{"compound": "bare Pt(111)", "system": "one impact of a neutral 14.3 eV Xe atom, incident at 45° from the normal, on a line that passes 1.37 Å from Pt at the top and 0.74 Å from Pt at the top, slab at 0 K, depths below the host's highest atom, negative above it", "method": "r²SCAN molecular dynamics", "remark": "one trajectory, not a mean", "E_kin of the slab at 337.4 fs [eV]": 2.63}